DFT results

Se-substituted In2O3 (Ia-3, 2.08% of O atoms replaced, dopant density 9.5×10²⁰ cm⁻³), neutral dopants on a regular lattice, r2SCAN cell of the dopant-free crystal, SOC off | r2SCAN (remark: not checked against measurements) | theoretical second-lowest gap impurity band, mean position relative to the valence band maximum: 0.71 eV | theoretical second-lowest gap impurity band minimum relative to the VBM: 0.69 eV | theoretical upper edge of the second-lowest in-gap impurity band relative to the VBM: 0.73 eV | filling of the second-lowest dopant-induced band in the gap: 100 % | second-lowest in-gap impurity-band weight on Se: 29 % | percentage of the second-lowest in-gap impurity band on the neighbors of Se: 7 %